Simulation summary

melt-quenched amorphous (TiO2)0.39(SiO2)0.37(HfO2)0.24; r2SCAN+rVV10 (remark: a learned potential made the glass; this method failed its lab check; its conductivities tend to be low); Allen-Feldman thermal conductivity (100 K): 0.387 W/(m K); Allen-Feldman thermal conductivity (150 K): 0.544 W/(m K); Allen-Feldman thermal conductivity (200 K): 0.660 W/(m K); Allen-Feldman thermal conductivity (250 K): 0.746 W/(m K); Allen-Feldman thermal conductivity (400 K): 0.897 W/(m K); Allen-Feldman thermal conductivity (500 K): 0.950 W/(m K)
melt-quenched amorphous Si15C85 (at.%, 2.808 g/cc); r2SCAN+rVV10 (remark: a learned potential made the glass; this method failed its lab check; its conductivities tend to be low); Allen-Feldman thermal conductivity (100 K): 0.432 W/(m K); Allen-Feldman thermal conductivity (150 K): 0.752 W/(m K); Allen-Feldman thermal conductivity (200 K): 1.04 W/(m K); Allen-Feldman thermal conductivity (250 K): 1.28 W/(m K); Allen-Feldman thermal conductivity (400 K): 1.74 W/(m K); Allen-Feldman thermal conductivity (500 K): 1.91 W/(m K)
amorphous Sb10Se69Te21; r2SCAN+rVV10 (remark: a learned potential made the glass; this method failed its lab check; its conductivities tend to be low); Allen-Feldman thermal conductivity (100 K): 0.131 W/(m K); Allen-Feldman thermal conductivity (150 K): 0.137 W/(m K); Allen-Feldman thermal conductivity (200 K): 0.139 W/(m K); Allen-Feldman thermal conductivity (250 K): 0.140 W/(m K); Allen-Feldman thermal conductivity (400 K): 0.141 W/(m K); Allen-Feldman thermal conductivity (500 K): 0.141 W/(m K)
melt-quenched amorphous Ge38As21Se41; r2SCAN+rVV10 (remark: a learned potential made the glass; this method failed its lab check; its conductivities tend to be low); Allen-Feldman thermal conductivity (100 K): 0.167 W/(m K); Allen-Feldman thermal conductivity (150 K): 0.179 W/(m K); Allen-Feldman thermal conductivity (200 K): 0.184 W/(m K); Allen-Feldman thermal conductivity (250 K): 0.186 W/(m K); Allen-Feldman thermal conductivity (400 K): 0.189 W/(m K); Allen-Feldman thermal conductivity (500 K): 0.190 W/(m K)
amorphous Ta74Mg19Al7 oxide; r2SCAN+rVV10 (remark: a learned potential made the glass; this method failed its lab check; its conductivities tend to be low); Allen-Feldman thermal conductivity (600 K): 0.865 W/(m K)
melt-quenched amorphous (La2O3)0.353(SiO2)0.331(ZrO2)0.23(Sc2O3)0.086; r2SCAN+rVV10 (remark: a learned potential made the glass; this method failed its lab check; its conductivities tend to be low); Allen-Feldman thermal conductivity (100 K): 0.390 W/(m K); Allen-Feldman thermal conductivity (150 K): 0.524 W/(m K); Allen-Feldman thermal conductivity (200 K): 0.615 W/(m K); Allen-Feldman thermal conductivity (250 K): 0.677 W/(m K); Allen-Feldman thermal conductivity (400 K): 0.773 W/(m K); Allen-Feldman thermal conductivity (500 K): 0.803 W/(m K)
melt-quenched amorphous Si0.93Zr0.07O0.58N0.947; r2SCAN+rVV10 (remark: a learned potential made the glass; this method failed its lab check; its conductivities tend to be low); Allen-Feldman thermal conductivity (600 K): 1.45 W/(m K)
melt-quenched amorphous (SnO2)0.788(In2O3)0.212; r2SCAN+rVV10 (remark: a learned potential made the glass; this method failed its lab check; its conductivities tend to be low); Allen-Feldman thermal conductivity (600 K): 0.918 W/(m K)
melt-quenched amorphous (ZnO)0.876(Ga2O3)0.124; r2SCAN+rVV10 (remark: a learned potential made the glass; this method failed its lab check; its conductivities tend to be low); Allen-Feldman thermal conductivity (600 K): 0.836 W/(m K)
melt-quenched amorphous La0.54Hf0.46O0.995N0.49; r2SCAN+rVV10 (remark: a learned potential made the glass; this method failed its lab check; its conductivities tend to be low); Allen-Feldman thermal conductivity (100 K): 0.404 W/(m K); Allen-Feldman thermal conductivity (150 K): 0.529 W/(m K); Allen-Feldman thermal conductivity (200 K): 0.617 W/(m K); Allen-Feldman thermal conductivity (250 K): 0.678 W/(m K); Allen-Feldman thermal conductivity (400 K): 0.770 W/(m K); Allen-Feldman thermal conductivity (500 K): 0.797 W/(m K)
amorphous Ti50La26Si24 oxide; r2SCAN+rVV10 (remark: a learned potential made the glass; this method failed its lab check; its conductivities tend to be low); Allen-Feldman thermal conductivity (600 K): 0.990 W/(m K)
melt-quenched amorphous (SnO2)0.561(Ga2O3)0.266(In2O3)0.173; r2SCAN+rVV10 (remark: a learned potential made the glass; this method failed its lab check; its conductivities tend to be low); Allen-Feldman thermal conductivity (100 K): 0.457 W/(m K); Allen-Feldman thermal conductivity (150 K): 0.611 W/(m K); Allen-Feldman thermal conductivity (200 K): 0.718 W/(m K); Allen-Feldman thermal conductivity (250 K): 0.792 W/(m K); Allen-Feldman thermal conductivity (400 K): 0.909 W/(m K); Allen-Feldman thermal conductivity (500 K): 0.944 W/(m K)
amorphous C86B8H6 at 3.199 g/cm³; r2SCAN+rVV10 (remark: a learned potential made the glass; the glass is under strong stress; this method failed its lab check; its conductivities tend to be low); Allen-Feldman thermal conductivity (100 K): 0.434 W/(m K); Allen-Feldman thermal conductivity (150 K): 0.892 W/(m K); Allen-Feldman thermal conductivity (200 K): 1.39 W/(m K); Allen-Feldman thermal conductivity (250 K): 1.87 W/(m K); Allen-Feldman thermal conductivity (400 K): 2.96 W/(m K); Allen-Feldman thermal conductivity (500 K): 3.40 W/(m K)
melt-quenched amorphous Si25As7Sb10Se58; r2SCAN+rVV10 (remark: a learned potential made the glass; this method failed its lab check; its conductivities tend to be low); Allen-Feldman thermal conductivity (600 K): 0.147 W/(m K)
melt-quenched amorphous (ZnO)0.731(In2O3)0.198(WO3)0.072; r2SCAN+rVV10 (remark: a learned potential made the glass; this method failed its lab check; its conductivities tend to be low); Allen-Feldman thermal conductivity (100 K): 0.439 W/(m K); Allen-Feldman thermal conductivity (150 K): 0.564 W/(m K); Allen-Feldman thermal conductivity (200 K): 0.648 W/(m K); Allen-Feldman thermal conductivity (250 K): 0.704 W/(m K); Allen-Feldman thermal conductivity (400 K): 0.789 W/(m K); Allen-Feldman thermal conductivity (500 K): 0.814 W/(m K)
melt-quenched amorphous (GeO2)0.68(TiO2)0.32; r2SCAN+rVV10 (remark: a learned potential made the glass; this method failed its lab check; its conductivities tend to be low); Allen-Feldman thermal conductivity (600 K): 0.834 W/(m K)